Simulation summary

HSE06 on r2SCAN+rVV10 geometries run on layered hexagonal Zn0.67Mg0.33O alloyed with Ca (4.17% of the cation sublattice), flat layers imposed, stress-free, one quasi-random Zn30Mg16Ca2O48 cell (remark: this method missed its lab check) finished: theoretical Eg (counting any defect levels) = 3.21 eV
HSE06 run on MgO (space group Fm-3m), Au on Mg's site, charge +2, spin 1/2, about D4h symmetry, nucleus: O with 5 Mg at 2.08 to 2.13 Å and 1 Au at 2.21 Å, 2.21 Å from the atom with the most spin, mean of 2 alike finished: net p-electron spin within the atom's projector augmented-wave sphere = 0.207 electrons
ωB97M-V/C-PCM//B3LYP-D4 run on Si-H bond oxidation by H2O2 together with F⁻ in water, with the Si(SiH3)2(OH)-H cluster representing silicon, 3 further explicit waters, etchant at 1 mol/L, its parts already together, multistep oxidation (remark: this method missed its lab check) finished: maximum Gibbs energy rise from the reactants or any minimum to a later transition state at 25 °C = 90.2 kJ mol⁻¹, log10(k_Eyring/s⁻¹) per bond at 25 °C with 1 mol/L pre-associated etchant = -3.0
HSE06 run on HfZrO4 (space group Pc), Sc on Hf's site next to Ta on Hf's site, polar orthorhombic phase, Hf and Zr in alternate (001) planes, charge -1, spin 1/2, about C1 symmetry, nucleus: O with 2 Zr at 2.13 to 2.20 Å, 1 Sc at 2.15 Å and 1 Ta at 2.20 Å, 2.2 Å from the atom with the most spin finished: ¹⁷O hyperfine coupling (Axx + Ayy + Azz)/3 = 0.52 MHz, A_dip(¹⁷O) (A∥ = A_iso + 2A_dip) = -3.60 MHz, oxygen-17 quadrupole coupling constant (QCC) = 0.95 MHz, asymmetry parameter of the electric-field-gradient (EFG) tensor = 0.31, net spin within the atom's Voronoi cell = 0.036 electrons, net p-electron spin within the atom's projector augmented-wave sphere = 0.008 electrons
RPBE//rev-vdW-DF2 run on H2 adsorbed on Ru(10-15) precovered with 1.8 dmbd per nm², 1.69 nm² cell, dmbd: 2,3-dimethylbutadiene (remark: the same calculation in rev-vdW-DF2 missed its lab check on clean surfaces; an adsorbed state may be short-lived; it may split as it lands) finished: surface binding energy of the adsorbate, Eb (negative if bound) = -0.33 eV
r2SCAN on HSE06 geometries run on theta-Al2O3, oxygen divacancy (v_O–v_O), charge +1, spin 1/2, on the O site with 3 Al at a mean 1.83 Å and the O site with 3 Al at a mean 1.79 Å, about C1 symmetry, nucleus: Al with 5 O at 1.83 to 1.96 Å, 3.23 Å from the atom with the most spin (remark: this charge is never the stable one) finished: aluminum-27 nuclear quadrupole coupling eQV_zz/h = 6.90 MHz, net spin within the atom's Voronoi cell = 0.058 electrons
PW6B95-D3(BJ)//ωB97X-D3(BJ) run on the gas-phase oxidative addition NbCp(CO)3 + CH3OH → NbH(CH3O)Cp(CO)3 (remark: the same calculation in ωB97M-V missed its lab check on activation energies) finished: singlet TS enthalpy relative to isolated reactants (T = 298 K) = 38.2 kJ mol⁻¹
RPBE//rev-vdW-DF2 run on NiCl on Ni/Si-terminated NiSi(111) in the presence of preadsorbed iodine (5.2 × 10¹⁴ atoms/cm²), 1.16 nm² cell (remark: the same calculation in rev-vdW-DF2 missed its lab check on clean surfaces; the layer rearranges into a higher form than its reference, and a lower one may exist) finished: formation energy, ΔE_form, using solid Ni, HCl gas and H2 gas as references = -0.68 eV, adsorption energy relative to that on the clean surface (positive = destabilized) = 0.93 eV